DFT results

crystal	space group	method	theoretical energy band gap [eV]
tetragonal ordered Mg0.8Zn0.2Cu	P4/mmm, #123	vdW-DF2	0.00